r2SCAN+rVV10 gives a shorted capacitor of polar (Pca21) Hf0.5Zr0.5O2 (001) between W(110) electrodes (8 cation planes thick, ordered alloy, bcc W strained to fit the film, abrupt single-domain model, polarization counted from cubic fluorite, with Ti in place of all the outermost cations at its top interface, polarized away from the top interface) (remark: not checked against measurements) a ΔΦ_Bn (top interface, vs. stoichiometric interface) of 0.17 eV. TASK on r2SCAN+rVV10 geometries gives the Mo/o-Hf0.5Zr0.5O2/Mo stack in short circuit ((001)-oriented Pca2_1 film, (110)-oriented metal) (8 cation planes thick, ordered alloy, bcc Mo strained to fit the film, abrupt single-domain model, polarization counted from cubic fluorite, with 1/6 O removed for each outermost cation at its top interface, polarized toward the top interface) (remark: not checked against measurements) a ΔΦ_Bn (top interface, vs. stoichiometric interface) of 0.11 eV. RPBE on r2SCAN+rVV10 geometries predicts that a shorted capacitor of polar (Pca21) Hf0.5Zr0.5O2 (001) between Ti-ended TiN(111) electrodes (8 cation planes thick, ordered alloy, rock-salt TiN strained to fit the film, abrupt single-domain model, polarization counted from cubic fluorite, with 1 O removed for each outermost cation at its top interface, polarized away from the top interface) (remark: not checked against measurements; the film became distorted at an interface; the reference film became distorted at an interface) has a ΔΦ_Bn (top interface, vs. stoichiometric interface) of 0.20 eV. PBEsol on r2SCAN+rVV10 geometries predicts that the Ru/o-Hf0.5Zr0.5O2/Ru stack in short circuit ((111)-oriented Pca2_1 film, (0001)-oriented metal) (6 cation planes thick, ordered alloy, hcp Ru strained to fit the film, abrupt single-domain model, polarization counted from cubic fluorite, with 1/2 N added for each outermost cation at its top interface, polarized toward the top interface) (remark: not checked against measurements) has a ΔΦ_Bn (top interface, vs. stoichiometric interface) of 0.14 eV.